DFT results

formula, symmetry, system, method, result
CoRu, P4/mmm, "(110) surface, 7.2 Å film", PBEsol, work function 5.08 eV
PtNiSi2 (100), Pmn21, 7.0-Å-thick slab, PBE, density of states within about 0.2 eV of the Fermi energy 0.405 states/eV per atom